Computed values

| Crystal | Space group | Case | Functional | Remark | Result |
|---|---|---|---|---|---|
| Ag<sub>3</sub>TeO<sub>3</sub>F<sub>3</sub> | R3 | - | SevenNet-0 (machine-learned potential) | doubtful: it relaxed to a cell whose proportions differ from the given one's by over 8% | heat of formation -0.97 eV per atom |
| Au<sub>2</sub>ClF<sub>3</sub> | P-1 | - | PBEsol+D3 | doubtful: it includes the strain energy of another functional's geometry | ΔE relative to the C2 ordered structure (50% unlike pairs) 4.727 meV/atom |
| Na3LiO4 | Amm2 | - | HSE06 hybrid DFT | - | heat of formation -1.11 eV per atom |
| B<sub>3</sub>N<sub>2</sub>As | R32 | -2.25% biaxial strain in the (0001) plane | r2SCAN+rVV10 | - | mean atomic volume 12.8 A^3/atom |
| Mg<sub>2</sub>Au<sub>2</sub>Ga | Immm | +1% biaxial strain in the (010) plane | mBEEF | - | mean atomic volume 18.6 A^3/atom |
| Rb2GeBr2I2 | I4/mmm | +2% biaxial strain in the (001) plane, other dimensions held | LAK | - | calculated minimum direct band gap 1.703 eV |
| TaRu<sub>2</sub>In | Fm-3m | - | DFT-LDA | - | average Fermi velocity 2.924 10⁵ m/s |
| φ-AgIn<sub>2</sub> | I4/mcm | +1% uniaxial strain along [110] | r2SCAN+D3(BJ)-ATM+SOC | - | density of states within about 0.2 eV of the Fermi energy 0.379 states/eV per atom |